Simulation summary

formula  case  theory  remark  segregation energy of the defect from the TiSi2 lattice interior (negative = trapped at the boundary) [eV]
diffusion of the pair of substitutional As and a vacancy on Si sites along the (101) twin boundary in C54 TiSi2  with a the shortest axis and c the longest  RPBE  not checked against measurements  -1.12